Relaxed structures from a DFT study of these cases:
- HfCl4 adsorbed on a full inhibitor layer of butanethiol (bound by BuSH → C4H9S* + ½ H2; 7.0 per nm²) on bare Rh(111)
- the reaction [C4H9S]* + HfCl4 → Cl* + [C4H9S]HfCl3 at a full inhibitor layer of butanethiol (bound by BuSH → C4H9S* + ½ H2; 7.0 per nm²) on bare Rh(111)
- the reaction HfCl4 → HfCl3* + Cl* at a full inhibitor layer of butanethiol (bound by BuSH → C4H9S* + ½ H2; 7.0 per nm²) on bare Rh(111)
- HfCl4 adsorbed on a full inhibitor layer of butanethiol (bound by BuSH → C4H9S* + ½ H2; 7.0 per nm²), less one molecule per cell, on bare Rh(111)
- the reaction [C4H9S]* + HfCl4 → Cl* + [C4H9S]HfCl3 at a full inhibitor layer of butanethiol (bound by BuSH → C4H9S* + ½ H2; 7.0 per nm²), less one molecule per cell, on bare Rh(111)
- the reaction HfCl4 → HfCl3* + Cl* at a full inhibitor layer of butanethiol (bound by BuSH → C4H9S* + ½ H2; 7.0 per nm²), less one molecule per cell, on bare Rh(111)

They can include metastable forms and reference structures, such as a clean host or a free molecule. Learned potentials proposed many of the starting structures, and made any amorphous part.

A slab (C28Cl4H63HfRh64S7, net moment 7.5 μB), relaxed in r2SCAN+rVV10 with the first 32 atoms held:
167
Lattice="10.7142 0 0 -5.3571 9.2788 0 0 0 32.5" pbc="T T F"
Rh 0 1.546 6
Rh 2.679 1.546 6
Rh 5.357 1.546 6
Rh 8.036 1.546 6
Rh -1.339 3.866 6
Rh 1.339 3.866 6
Rh 4.018 3.866 6
Rh 6.696 3.866 6
Rh -2.679 6.186 6
Rh 0 6.186 6
Rh 2.679 6.186 6
Rh 5.357 6.186 6
Rh -4.018 8.506 6
Rh -1.339 8.506 6
Rh 1.339 8.506 6
Rh 4.018 8.506 6
Rh 1.339 0.773 8.187
Rh 4.018 0.773 8.187
Rh 6.696 0.773 8.187
Rh 9.375 0.773 8.187
Rh 0 3.093 8.187
Rh 2.679 3.093 8.187
Rh 5.357 3.093 8.187
Rh 8.036 3.093 8.187
Rh -1.339 5.413 8.187
Rh 1.339 5.413 8.187
Rh 4.018 5.413 8.187
Rh 6.696 5.413 8.187
Rh -2.679 7.732 8.187
Rh 0 7.732 8.187
Rh 2.679 7.732 8.187
Rh 5.357 7.732 8.187
Rh 1.335 2.328 10.313
Rh 4.013 2.317 10.336
Rh 6.696 2.307 10.348
Rh 9.373 2.313 10.339
Rh 5.353 4.636 10.339
Rh 8.031 4.64 10.302
Rh 1.354 6.949 10.341
Rh -1.348 6.961 10.347
Rh 2.672 9.263 10.339
Rh 0.008 0.003 10.377
Rh 2.682 0.006 10.368
Rh 2.701 4.647 10.414
Rh 0.008 4.651 10.35
Rh 4.015 6.964 10.386
Rh 6.694 6.959 10.353
Rh -0.014 9.262 10.358
Rh 5.374 1.499 12.517
Rh 8.024 1.541 12.522
Rh -0.022 1.556 12.505
Rh 6.691 3.826 12.48
Rh -1.346 3.857 12.511
Rh 1.321 3.883 12.491
Rh -2.707 6.133 12.528
Rh -0.036 6.158 12.499
Rh 5.367 6.205 12.525
Rh 1.302 8.5 12.502
Rh 2.624 1.566 12.566
Rh 4.054 3.806 12.582
Rh -4.023 8.501 12.583
Rh -1.386 8.536 12.592
Rh 4.043 8.54 12.583
Rh 2.734 6.175 12.957
S 1.02 7.065 14.233
S 1.352 2.598 14.305
S -2.504 4.612 14.27
S 8.542 0.431 14.403
S 4.653 2.377 14.417
S -2.734 8.085 14.416
S 4.402 5.798 14.493
H 6.79 2.502 15.541
H 1.542 4.66 15.542
H -1.217 2.32 15.571
H 5.373 7.723 15.593
C 1.925 3.658 15.746
H 3.013 3.701 15.66
H -0.562 4.663 15.67
H -1.43 6.219 15.672
H -0.344 8.245 15.739
H 1.306 8.894 15.72
H 1.546 0.441 15.806
H 3.292 0.676 15.808
H -0.241 0.868 15.795
C 9.454 1.252 15.789
C 5.787 2.857 15.78
H 5.802 3.949 15.806
C -1.539 5.137 15.766
C 4.533 7.065 15.829
H 3.619 7.657 15.807
C 0.713 7.981 15.815
C -2.856 9.204 15.88
H 8.281 3.659 17.03
C -2.263 4.738 17.037
H 7.459 5.199 17.042
H 2.091 6.881 17.036
C 8.731 0.926 17.088
H 5.379 1.183 17.076
H 7.725 1.353 17.064
C 5.225 2.268 17.07
H 4.14 2.411 17.083
H 0.373 3.125 17.118
C 1.464 3.109 17.079
H 5.683 5.807 17.125
H 0.454 6.28 17.091
C 4.707 6.302 17.132
C 1.044 7.197 17.066
H -3.554 7.599 17.134
H -1.825 7.8 17.129
C -2.764 8.358 17.142
H 3.236 9.125 17.145
H 1.754 2.062 17.161
H 3.968 5.493 17.166
H 3.124 3.823 18.243
H 1.782 4.932 18.189
H -0.22 1.019 18.301
C 9.47 1.398 18.337
H -1.152 2.485 18.31
H 6.9 2.77 18.325
C 5.816 2.888 18.33
C 2.032 3.872 18.275
H 5.636 3.966 18.314
H -0.506 4.72 18.272
C -1.512 5.145 18.301
H -1.378 6.227 18.294
C 0.788 8.021 18.33
H -0.242 8.389 18.312
H 1.415 8.916 18.304
H 1.556 0.433 18.437
H 3.283 0.669 18.417
C 4.571 7.144 18.393
H 3.596 7.633 18.382
H 5.309 7.952 18.39
C -2.849 9.176 18.427
C 5.261 2.3 19.618
C 1.546 3.347 19.622
C -2.191 4.746 19.604
C 1.034 7.273 19.634
C 8.831 0.987 19.658
H 5.43 1.222 19.678
H 7.806 1.354 19.746
H 4.188 2.476 19.722
H 0.459 3.414 19.714
H 8.451 3.664 19.718
H 7.51 5.147 19.658
H 3.938 5.531 19.701
H 5.666 5.841 19.749
C 4.691 6.324 19.671
H 0.371 6.412 19.738
H 2.058 6.902 19.7
H -3.497 7.564 19.728
C -2.743 8.352 19.703
H 1.819 2.298 19.765
H -1.765 7.875 19.803
H 3.443 9.182 19.775
H 1.98 3.918 20.446
H 9.395 1.394 20.501
H 5.759 2.765 20.477
H -1.641 5.131 20.466
H 0.866 7.927 20.493
H 4.559 6.943 20.561
H -2.889 8.98 20.585
Cl 4.755 0.469 22.647
Cl 7.612 2.988 22.75
Cl 4.023 4.217 22.684
Hf 5.442 2.542 23.392
Cl 5.382 2.503 25.689

A slab (C28Cl4H63HfRh64S7, net moment 7.5 μB), relaxed in r2SCAN+rVV10 with the first 32 atoms held:
167
Lattice="10.7142 0 0 -5.3571 9.2788 0 0 0 32.5" pbc="T T F"
Rh 0 1.546 6
Rh 2.679 1.546 6
Rh 5.357 1.546 6
Rh 8.036 1.546 6
Rh -1.339 3.866 6
Rh 1.339 3.866 6
Rh 4.018 3.866 6
Rh 6.696 3.866 6
Rh -2.679 6.186 6
Rh 0 6.186 6
Rh 2.679 6.186 6
Rh 5.357 6.186 6
Rh -4.018 8.506 6
Rh -1.339 8.506 6
Rh 1.339 8.506 6
Rh 4.018 8.506 6
Rh 1.339 0.773 8.187
Rh 4.018 0.773 8.187
Rh 6.696 0.773 8.187
Rh 9.375 0.773 8.187
Rh 0 3.093 8.187
Rh 2.679 3.093 8.187
Rh 5.357 3.093 8.187
Rh 8.036 3.093 8.187
Rh -1.339 5.413 8.187
Rh 1.339 5.413 8.187
Rh 4.018 5.413 8.187
Rh 6.696 5.413 8.187
Rh -2.679 7.732 8.187
Rh 0 7.732 8.187
Rh 2.679 7.732 8.187
Rh 5.357 7.732 8.187
Rh 1.335 2.327 10.314
Rh 4.013 2.316 10.337
Rh 6.695 2.307 10.348
Rh 9.373 2.313 10.338
Rh 5.353 4.635 10.34
Rh 8.03 4.639 10.302
Rh 0.008 4.65 10.349
Rh 1.354 6.948 10.34
Rh -1.348 6.96 10.348
Rh 2.672 9.262 10.338
Rh 0.007 0.002 10.377
Rh 2.682 0.006 10.369
Rh 2.702 4.646 10.412
Rh 4.014 6.964 10.389
Rh 6.693 6.959 10.353
Rh -0.015 9.262 10.358
Rh 5.376 1.5 12.519
Rh 8.025 1.542 12.522
Rh -0.022 1.556 12.504
Rh 6.692 3.826 12.48
Rh -1.346 3.857 12.51
Rh 1.322 3.883 12.49
Rh -2.706 6.133 12.528
Rh -0.035 6.158 12.498
Rh 5.369 6.205 12.528
Rh 1.302 8.501 12.5
Rh 2.625 1.567 12.567
Rh 4.055 3.808 12.582
Rh -4.02 8.502 12.585
Rh -1.386 8.537 12.595
Rh 4.046 8.54 12.583
Rh 2.737 6.177 12.96
S 1.022 7.069 14.229
S 1.36 2.604 14.307
S -2.496 4.618 14.272
S 8.552 0.439 14.404
S 4.666 2.388 14.42
S -2.733 8.094 14.423
S 4.405 5.805 14.498
H 6.8 2.517 15.548
H 1.565 4.672 15.531
H -1.21 2.331 15.567
H 5.387 7.729 15.589
C 1.94 3.668 15.739
H 3.028 3.702 15.657
H -0.552 4.664 15.668
H -1.409 6.226 15.664
H -0.335 8.248 15.743
H 1.313 8.9 15.712
H 1.559 0.466 15.807
H 3.307 0.684 15.811
H -0.231 0.882 15.794
C 9.463 1.263 15.787
C 5.797 2.867 15.788
H 5.809 3.959 15.815
C -1.527 5.146 15.762
C 4.545 7.076 15.83
H 3.634 7.672 15.808
C 0.723 7.986 15.811
C -2.848 9.219 15.884
H 8.274 3.681 17.03
C -2.255 4.758 17.034
H 7.475 5.233 17.038
H 2.11 6.897 17.031
C 8.742 0.941 17.088
H 5.392 1.19 17.078
H 7.734 1.362 17.062
C 5.237 2.275 17.077
H 4.151 2.415 17.089
C 1.474 3.13 17.074
H 0.383 3.155 17.115
H 5.698 5.825 17.133
H 0.478 6.283 17.086
C 4.721 6.317 17.137
C 1.061 7.204 17.061
H -3.567 7.629 17.146
H -1.834 7.802 17.133
C -2.764 8.375 17.148
H 3.253 9.139 17.15
H 1.756 2.081 17.164
H 3.985 5.506 17.17
H 3.145 3.841 18.223
H 1.808 4.959 18.171
H -0.21 1.053 18.303
C 9.477 1.423 18.336
H -1.156 2.511 18.305
H 6.909 2.77 18.337
C 5.825 2.888 18.343
C 2.053 3.899 18.26
H 5.647 3.966 18.331
H -0.5 4.715 18.272
C -1.5 5.157 18.297
H -1.346 6.237 18.285
C 0.796 8.026 18.324
H -0.236 8.386 18.303
H 1.416 8.925 18.301
H 3.31 0.684 18.409
C 4.578 7.162 18.395
H 3.601 7.646 18.38
H 5.312 7.975 18.391
C -2.829 9.198 18.431
H 1.58 0.464 18.452
C 5.266 2.297 19.631
C 1.576 3.38 19.611
C -2.191 4.78 19.599
H 7.519 5.204 19.643
C 1.041 7.279 19.63
C 8.837 1.01 19.656
H 5.417 1.214 19.672
H 7.803 1.353 19.731
H 4.194 2.481 19.725
H 0.493 3.466 19.727
H 8.427 3.7 19.718
H 3.953 5.551 19.709
C 4.701 6.348 19.676
H 0.397 6.402 19.722
H 2.072 6.932 19.711
C -2.713 8.381 19.711
H 1.84 2.331 19.755
H 5.678 5.87 19.757
H -3.501 7.628 19.771
H -1.756 7.861 19.778
H 3.474 9.205 19.782
H 2.043 3.958 20.415
H 9.387 1.435 20.499
H 5.751 2.735 20.506
H -1.636 5.16 20.46
H 0.844 7.924 20.49
H 4.565 6.971 20.564
H -2.8 9.022 20.592
Cl 0.955 1.57 22.622
Cl 3.898 3.994 22.741
Cl 0.354 5.328 22.721
Hf 1.723 3.603 23.4
Cl 1.682 3.532 25.696

A slab (C28H63Rh64S7, net moment 7.4 μB), relaxed in r2SCAN+rVV10 with the first 32 atoms held:
162
Lattice="10.7142 0 0 -5.3571 9.2788 0 0 0 27.5" pbc="T T F"
Rh 0 1.546 6
Rh 2.679 1.546 6
Rh 5.357 1.546 6
Rh 8.036 1.546 6
Rh -1.339 3.866 6
Rh 1.339 3.866 6
Rh 4.018 3.866 6
Rh 6.696 3.866 6
Rh -2.679 6.186 6
Rh 0 6.186 6
Rh 2.679 6.186 6
Rh 5.357 6.186 6
Rh -4.018 8.506 6
Rh -1.339 8.506 6
Rh 1.339 8.506 6
Rh 4.018 8.506 6
Rh 1.339 0.773 8.187
Rh 4.018 0.773 8.187
Rh 6.696 0.773 8.187
Rh 9.375 0.773 8.187
Rh 0 3.093 8.187
Rh 2.679 3.093 8.187
Rh 5.357 3.093 8.187
Rh 8.036 3.093 8.187
Rh -1.339 5.413 8.187
Rh 1.339 5.413 8.187
Rh 4.018 5.413 8.187
Rh 6.696 5.413 8.187
Rh -2.679 7.732 8.187
Rh 0 7.732 8.187
Rh 2.679 7.732 8.187
Rh 5.357 7.732 8.187
Rh 1.333 2.325 10.312
Rh 4.015 2.311 10.336
Rh 9.369 2.315 10.344
Rh 5.356 4.633 10.341
Rh 8.033 4.641 10.306
Rh 2.67 9.265 10.344
Rh 0.007 0.009 10.377
Rh 2.683 0.004 10.373
Rh 6.693 2.308 10.353
Rh 2.698 4.632 10.381
Rh -0.001 4.655 10.359
Rh 1.354 6.946 10.353
Rh -1.348 6.961 10.363
Rh 4.024 6.97 10.366
Rh 6.695 6.959 10.35
Rh -0.011 9.257 10.371
Rh 5.37 1.497 12.529
Rh 8.015 1.543 12.525
Rh -0.028 1.558 12.503
Rh 6.689 3.829 12.487
Rh -1.342 3.867 12.513
Rh 1.321 3.893 12.485
Rh -2.702 6.144 12.528
Rh 0.001 6.179 12.547
Rh 5.364 6.208 12.528
Rh 1.311 8.468 12.531
Rh 2.617 1.563 12.566
Rh 4.049 3.802 12.569
Rh 2.742 6.166 12.625
Rh -4.031 8.505 12.57
Rh -1.39 8.532 12.605
Rh 4.034 8.542 12.595
S 1.306 2.605 14.289
S -2.521 4.621 14.257
S 8.478 0.424 14.406
S 4.607 2.394 14.409
S 4.241 5.819 14.418
S 0.999 7.122 14.376
S -2.791 8.104 14.419
H 1.466 4.698 15.491
H 5.168 7.761 15.534
H -1.296 2.334 15.553
H 6.712 2.568 15.582
H 1.439 0.479 15.748
C 1.835 3.695 15.724
H 2.924 3.727 15.658
H -0.629 4.714 15.717
H -1.52 6.252 15.673
H -0.665 8.303 15.713
H 0.918 9.096 15.689
H 3.184 0.705 15.829
H -0.331 0.882 15.831
C 9.366 1.271 15.791
C 5.703 2.925 15.787
H 5.712 4.017 15.775
C -1.617 5.171 15.779
C 4.356 7.07 15.768
H 3.414 7.619 15.756
C 0.405 8.138 15.807
C -2.971 9.237 15.871
H 7.617 1.42 17.034
H 8.182 3.7 17.04
C -2.367 4.78 17.037
H 7.354 5.238 17.018
H 1.86 7.153 17.032
C 8.612 0.972 17.079
H 5.226 1.282 17.093
C 5.11 2.37 17.079
H 4.03 2.548 17.078
H 0.255 3.188 17.079
C 1.347 3.176 17.059
H 3.844 5.489 17.112
H 5.552 5.851 17.065
C 4.562 6.315 17.071
H 0.266 6.473 17.143
C 0.801 7.423 17.088
H -3.757 7.672 17.122
C -2.939 8.401 17.143
H 3.09 9.174 17.139
H 1.64 2.132 17.173
H -2.021 7.811 17.158
H 1.626 5.028 18.134
H 2.983 3.939 18.221
C 1.89 3.973 18.245
H -0.349 1.057 18.305
C 9.342 1.439 18.335
H -1.274 2.526 18.312
C 5.707 2.976 18.344
H 5.575 4.06 18.313
H -0.624 4.796 18.29
C -1.638 5.204 18.308
H -1.52 6.288 18.297
C 4.403 7.17 18.322
H 3.418 7.637 18.302
H 5.123 7.995 18.307
H 1.165 9.137 18.328
H 1.397 0.513 18.417
H 3.128 0.713 18.407
H 6.785 2.811 18.355
C 0.553 8.233 18.357
H -0.482 8.581 18.371
C -3.021 9.235 18.418
C 8.695 1.021 19.649
C 5.103 2.429 19.631
C 1.408 3.458 19.597
C -2.323 4.807 19.609
C 4.539 6.378 19.615
C 0.846 7.467 19.642
H 5.238 1.347 19.709
H 7.676 1.401 19.741
H 1.689 2.413 19.745
H 4.032 2.629 19.687
H 0.322 3.519 19.691
H 8.331 3.725 19.731
H 7.374 5.197 19.65
H 3.791 5.583 19.668
H 5.518 5.904 19.695
H 0.206 6.587 19.74
H 1.88 7.117 19.674
H -3.724 7.662 19.736
C -2.94 8.42 19.701
H 3.289 9.214 19.746
H -1.982 7.905 19.798
H 1.842 4.038 20.416
H 9.267 1.403 20.498
H 5.57 2.886 20.508
H -1.782 5.208 20.47
H 4.411 7.019 20.491
H 0.685 8.097 20.521
H -3.058 9.061 20.579

A slab (C24Cl4H54HfRh64S6, net moment 7.1 μB), relaxed in r2SCAN+rVV10 with the first 32 atoms held:
153
Lattice="10.7142 0 0 -5.3571 9.2788 0 0 0 32.5" pbc="T T F"
Rh 0 1.546 6
Rh 2.679 1.546 6
Rh 5.357 1.546 6
Rh 8.036 1.546 6
Rh -1.339 3.866 6
Rh 1.339 3.866 6
Rh 4.018 3.866 6
Rh 6.696 3.866 6
Rh -2.679 6.186 6
Rh 0 6.186 6
Rh 2.679 6.186 6
Rh 5.357 6.186 6
Rh -4.018 8.506 6
Rh -1.339 8.506 6
Rh 1.339 8.506 6
Rh 4.018 8.506 6
Rh 1.339 0.773 8.187
Rh 4.018 0.773 8.187
Rh 6.696 0.773 8.187
Rh 9.375 0.773 8.187
Rh 0 3.093 8.187
Rh 2.679 3.093 8.187
Rh 5.357 3.093 8.187
Rh 8.036 3.093 8.187
Rh -1.339 5.413 8.187
Rh 1.339 5.413 8.187
Rh 4.018 5.413 8.187
Rh 6.696 5.413 8.187
Rh -2.679 7.732 8.187
Rh 0 7.732 8.187
Rh 2.679 7.732 8.187
Rh 5.357 7.732 8.187
Rh 1.326 2.317 10.35
Rh 4.017 2.309 10.322
Rh 5.358 4.623 10.344
Rh 8.029 4.64 10.312
Rh 6.689 6.949 10.345
Rh 4.021 6.953 10.341
Rh -2.679 9.269 10.343
Rh 2.67 9.267 10.346
Rh 5.352 9.276 10.34
Rh 6.7 2.313 10.369
Rh 9.367 2.325 10.351
Rh 2.681 4.627 10.354
Rh 0.001 4.657 10.378
Rh 1.34 6.947 10.359
Rh -1.345 6.961 10.372
Rh -0.012 9.258 10.373
Rh 5.379 1.518 12.536
Rh 2.622 1.563 12.491
Rh 4.008 3.817 12.546
Rh 6.694 3.844 12.5
Rh 1.328 3.854 12.49
Rh -2.703 6.177 12.504
Rh 5.35 6.196 12.549
Rh -4.036 8.51 12.526
Rh 1.333 8.498 12.533
Rh 4.028 8.492 12.492
Rh 8.02 1.534 12.555
Rh 0.003 1.57 12.56
Rh -1.316 3.885 12.552
Rh 0.026 6.192 12.601
Rh 2.713 6.158 12.589
Rh -1.402 8.547 12.623
S 9.361 0.966 14.283
S 4.404 2.417 14.326
S -2.506 4.755 14.252
S 4.118 5.846 14.406
S 0.978 7.319 14.428
S -2.908 8.31 14.451
H 1.041 0.703 15.445
H 6.12 0.12 15.574
H 2.738 1.164 15.6
H 8.664 2.807 15.642
H 5.683 4.036 15.582
H -1.423 6.45 15.55
H 3.398 7.834 15.606
C 2.035 0.335 15.701
H 6.401 2.412 15.666
C 5.467 2.977 15.735
H 5.158 7.613 15.668
H -0.77 8.531 15.664
C 9.424 2.042 15.796
H -0.306 2.519 15.798
C -1.699 5.424 15.785
C 4.195 7.105 15.759
C 0.309 8.422 15.765
H -0.793 4.832 15.934
H 7.199 5.994 16.765
H 8.179 0.766 16.991
C 4.714 2.705 17.023
H 3.768 3.261 17.008
H 7.668 4.33 17.047
C -2.652 5.346 16.96
H 9.89 0.418 17.121
C 9.168 1.238 17.052
H 4.449 1.644 17.055
H 4.81 5.546 17.093
H 3.082 5.81 17.055
C 4.048 6.331 17.062
H 1.812 7.696 17.102
C 0.731 7.846 17.106
C -3.27 8.979 17.082
H 0.294 6.851 17.233
H -4.024 8.188 17.15
H -2.308 8.473 17.2
H 0.918 1.172 18.125
H 2.627 1.498 18.132
H 6.25 0.41 18.194
C 1.894 0.694 18.223
H 8.504 2.902 18.24
H -1.649 6.79 18.19
H -0.704 8.999 18.225
C 9.251 2.108 18.304
H 6.456 2.528 18.268
H -0.495 2.62 18.326
C 5.5 3.061 18.279
H 5.752 4.124 18.259
C -1.976 5.751 18.268
C 4.16 7.179 18.324
H 3.436 7.997 18.287
C 0.356 8.739 18.283
H -1.067 5.155 18.402
H 5.143 7.659 18.354
H 6.9 6.14 19.35
C -2.872 5.604 19.488
C 2.013 0.052 19.601
H 8.074 0.831 19.606
C 9.05 1.322 19.592
H 4.554 1.666 19.649
C 4.752 2.737 19.565
H 3.789 3.254 19.602
H 2.967 5.877 19.582
C 3.945 6.366 19.593
C 0.643 8.108 19.638
H 9.812 0.546 19.704
H 7.602 4.557 19.694
H 4.699 5.583 19.698
H -2.371 8.85 19.737
H 0.099 7.167 19.752
H 1.704 7.887 19.761
H -4.107 8.562 19.753
H 1.897 0.795 20.394
H 5.326 3.04 20.445
H -2.398 6.026 20.38
H 9.103 1.972 20.466
H 3.993 6.995 20.485
H 0.344 8.767 20.457
Cl 0.609 4.158 20.673
Hf -0.454 4.659 22.659
Cl 8.223 3.592 22.782
Cl -0.754 6.932 22.862
Cl 0.865 3.929 24.394

A slab (C24H54Rh64S6, net moment 7.1 μB), relaxed in r2SCAN+rVV10 with the first 32 atoms held:
148
Lattice="10.7142 0 0 -5.3571 9.2788 0 0 0 27.5" pbc="T T F"
Rh 0 1.546 6
Rh 2.679 1.546 6
Rh 5.357 1.546 6
Rh 8.036 1.546 6
Rh -1.339 3.866 6
Rh 1.339 3.866 6
Rh 4.018 3.866 6
Rh 6.696 3.866 6
Rh -2.679 6.186 6
Rh 0 6.186 6
Rh 2.679 6.186 6
Rh 5.357 6.186 6
Rh -4.018 8.506 6
Rh -1.339 8.506 6
Rh 1.339 8.506 6
Rh 4.018 8.506 6
Rh 1.339 0.773 8.187
Rh 4.018 0.773 8.187
Rh 6.696 0.773 8.187
Rh 9.375 0.773 8.187
Rh 0 3.093 8.187
Rh 2.679 3.093 8.187
Rh 5.357 3.093 8.187
Rh 8.036 3.093 8.187
Rh -1.339 5.413 8.187
Rh 1.339 5.413 8.187
Rh 4.018 5.413 8.187
Rh 6.696 5.413 8.187
Rh -2.679 7.732 8.187
Rh 0 7.732 8.187
Rh 2.679 7.732 8.187
Rh 5.357 7.732 8.187
Rh 4.017 2.31 10.321
Rh 5.358 4.623 10.344
Rh 8.03 4.641 10.312
Rh 6.689 6.949 10.345
Rh 4.02 6.953 10.341
Rh -2.679 9.269 10.342
Rh 2.67 9.268 10.347
Rh 5.351 9.277 10.339
Rh 1.326 2.316 10.35
Rh 6.701 2.314 10.37
Rh 9.367 2.325 10.352
Rh 2.681 4.627 10.354
Rh 0 4.657 10.378
Rh 1.34 6.948 10.358
Rh -1.345 6.96 10.372
Rh -0.012 9.258 10.373
Rh 5.379 1.518 12.533
Rh 2.621 1.564 12.491
Rh 4.007 3.819 12.545
Rh 6.695 3.845 12.501
Rh 1.327 3.854 12.487
Rh -2.703 6.177 12.505
Rh 5.349 6.196 12.547
Rh -4.036 8.51 12.522
Rh 1.332 8.497 12.535
Rh 4.027 8.492 12.491
Rh 8.02 1.534 12.558
Rh 0.002 1.57 12.564
Rh -1.315 3.885 12.552
Rh 0.027 6.191 12.603
Rh 2.712 6.159 12.587
Rh -1.402 8.547 12.62
S 9.358 0.961 14.288
S 4.397 2.412 14.32
S -2.509 4.752 14.251
S 4.117 5.849 14.405
S 0.975 7.32 14.432
S -2.908 8.305 14.445
H 1.029 0.682 15.447
H 6.121 0.114 15.59
H 2.723 1.16 15.598
H 8.673 2.81 15.644
H 5.671 4.029 15.581
H -1.436 6.449 15.557
H 3.396 7.836 15.606
C 2.028 0.324 15.698
H 6.395 2.406 15.658
C 5.459 2.968 15.729
H 5.156 7.611 15.671
H -0.774 8.531 15.669
C 9.428 2.041 15.801
H -0.299 2.512 15.799
C -1.707 5.422 15.79
C 4.191 7.106 15.759
C 0.305 8.418 15.774
H -0.8 4.833 15.939
H 7.186 5.983 16.764
H 8.175 0.785 17.009
H 4.446 1.626 17.047
C 4.707 2.689 17.017
H 3.759 3.241 17.003
H 7.657 4.32 17.041
C -2.664 5.337 16.962
H 9.883 0.422 17.138
C 9.169 1.248 17.064
H 4.799 5.543 17.092
H 3.072 5.813 17.051
C 4.04 6.33 17.061
H 1.8 7.677 17.112
C 0.72 7.834 17.114
H -4.012 8.164 17.143
C -3.267 8.964 17.076
H 0.275 6.841 17.235
H -2.299 8.468 17.191
H 0.909 1.143 18.12
H 2.617 1.482 18.131
H 6.243 0.394 18.207
C 1.889 0.673 18.22
H 8.519 2.929 18.234
H -1.673 6.777 18.208
H -0.712 8.982 18.242
C 9.261 2.131 18.308
H 6.451 2.519 18.259
H -0.481 2.636 18.32
C 5.491 3.047 18.272
H 5.737 4.111 18.253
C -2.002 5.738 18.278
C 4.153 7.176 18.325
H 3.433 7.997 18.29
C 0.348 8.723 18.296
H -1.093 5.14 18.42
H 5.139 7.651 18.357
H 6.871 6.137 19.344
C -2.912 5.584 19.488
C 2.009 0.027 19.595
H 8.075 0.885 19.633
C 9.057 1.366 19.608
H 4.553 1.647 19.64
C 4.745 2.719 19.557
H 3.779 3.23 19.591
H 2.954 5.876 19.578
C 3.935 6.358 19.59
C 0.643 8.091 19.65
H 9.809 0.583 19.731
H 7.542 4.538 19.665
H 4.684 5.571 19.689
H -4.109 8.536 19.743
H -2.375 8.825 19.726
H 0.108 7.145 19.766
H 1.707 7.882 19.767
H 1.893 0.765 20.391
H 5.314 3.025 20.438
H -2.437 5.969 20.392
H 9.123 2.031 20.472
H 3.989 6.982 20.486
H 0.343 8.748 20.469
